Simulation summary

Task: estimate the r²SCAN result for orthorhombic PtK$_2$As$_2$ [Cmcm].
Answer: static k value 12.9

Q: What does PBEsol give for Rh2O3(II)-type Al$_2$O$_3$?
A: The static k value is 12.2.
When Al2O3 (alumina) is measured, the static permittivity is 9.4 (polycrystal).